Q: What does MACE-MPA-0 (machine-learned potential) give for rhombohedral Mg2SnZn2O5 (R3m)?
A: The formation energy from the elements is -1.9 eV atom⁻¹.